Computed values

At the GGA-PBEsol level, a neutral N vacancy (next to 6 Nb) in Nb3V2C2N3 (P3m1) (40-atom simulation cell) shows a density of states within about 0.4 eV of the Fermi level of 0.497 states/eV per atom.
At the r²SCAN level, the (010) surface of Ag7Cu3 (Amm2) (7.9 Å film) shows a work function of 4.22 eV.
At the GGA-PBEsol level, neutral Pt on the Hf site in Hf2MoPt (P4/mmm) (32-site supercell, all Δμ = 0 relative to the elemental phases) shows a formation energy of 0.83 eV.
At the r²SCAN level, the (10-10) facet of Y2Ni3Cu (P6_3/mmc) (4.4 Å thick layer) shows a mean distance to the nearest neighbour of 2.506 Å, a distance between the film's outermost nuclei of 3.207 Å and a shortest distance between two atoms of 2.293 Å.
According to GGA-PBEsol, Fe2PtNi5 (Cmmm) has a density of states within about 0.4 eV of the Fermi level of 0.911 states/eV per atom, a spin polarisation near the Fermi level of -57.79 % and a largest spin moment on one atom of 2.897 μB.
According to r²SCAN, the (100) surface of RhNi4 (I4/m) (8.4 Å film) has a density of states within about 0.2 eV of the Fermi level of 1.076 states/eV per atom, a spin polarisation near the Fermi level of -71.46 % and a largest spin moment on one atom of 0.970 μB.
According to MACE-MPA-0 (machine-learned potential), Zr substituting for Zn (site 2 of 2) in 4H-ZnS (P63mc) (1 in 16) has a substitution energy of -0.13 eV.
At the PBEsol+DMFT level, Sc3Ru2Al (P4/mmm) shows a largest lasting moment of a d shell in the paramagnet of 0.021 μB, a largest instantaneous moment of a d shell of 1.434 μB and a mass enhancement of the quasiparticles of 1.042.